compound  symmetry  system  method  remark  result  measured
monoclinic ordered Na₀.₅Li₁.₅CO₃  No. 12  -  PBEsol  doubtful: it includes the strain energy of another functional's geometry  enthalpy of mixing ΔH_mix from the C2/m end members Na₂CO₃ and Li₂CO₃ 38.20 meV/atom  -
monoclinic ordered In₀.₅Ga₀.₅As  No. 5  (100) facet, 14.8-Å-thick slab  MACE-MPA-0 (machine-learned potential)  -  E_surf 0.5 J/m²  -
monoclinic ordered PbTe₀.₅Se₀.₅  No. 8  -  WC  doubtful: it includes the strain energy of another functional's geometry  ΔH_f -0.4 eV atom⁻¹  -
orthorhombic NaSi₂N₃  No. 36  -  HSE06  -  calculated max. energy gap near E_F 5.806 eV; calculated ε(lowest unoccupied) − ε(highest occupied) 5.806 eV  -
shandite-type Sn₂Co₃S₂  -  -  PET-OMat-S (machine-learned potential)  -  ΔH_f -0.4 eV atom⁻¹  -
Pt2GeSi  Pmma  (100) surface, 7.5 Å film  PBE  -  work function φ 4.9 eV  -
trigonal ordered In₀.₂₅Ga₀.₇₅Te  No. 156  Zn replacing Ga (ZnGa) (site 1 of 3), 1-in-12 replacement  LDA  doubtful: it includes the strain energy of another functional's geometry  substitution energy E_sub 0.4 eV  -
Al2Cu  Immm  (001) surface, 4.1 Å film  r²SCAN+D3(BJ)  -  calculated electronic band gap 0.0 eV  bulk Al2Cu (Al2Cu type, I4/mcm): band gap 0 eV (a metal, no gap)
GeTiO4  Cmmm  neutral Li interstitial, 24-atom cell, from the pure elements  MACE-MPA-0 (machine-learned potential)  -  formation enthalpy -1.4 eV  -
trigonal ordered NbWSe₂.₅Te₁.₅  No. 156  neutral vacant Se site (VSe) (site 3 of 5), 36-atom cell, chemical potentials of the pure elements  PET-OMAD-S (machine-learned potential)  doubtful: it includes the strain energy of another functional's geometry  formation enthalpy 3.8 eV  -
orthorhombic Al₂SiO₅  No. 63  -  LDA  doubtful: it includes the strain energy of another functional's geometry  ΔH_f -3.2 eV atom⁻¹  Al2SiO5 (sillimanite, Pnma): formation enthalpy -2586.1 kJ/mol (298.15 K)
trigonal Al₃P₂As  No. 156  (11-20) facet, 9.8-Å-thick slab  PBEsol  -  calculated electronic band gap 0.8 eV  -
tetragonal Pb₄InTe₅  No. 139  (110) facet, 12.8-Å-thick slab  r²SCAN  -  calculated electronic band gap 0.0 eV  -
tetragonal ordered AcOBr₀.₅Cl₀.₅  No. 99  -  PBEsol  -  V/N 22 A^3/atom  -
triclinic ordered SnSe₁.₂₅S₀.₇₅  No. 1  -  PBEsol  -  hole effective mass (harmonic mean over directions) 0.419 m_e; enthalpy of mixing ΔH_mix from the I-42d end members SnS₂ and SnSe₂ 2.170 meV/atom  -
orthorhombic NbPS  No. 71  (001) facet, 6.0-Å-thick slab  PBEsol  -  work function φ 5.0 eV  -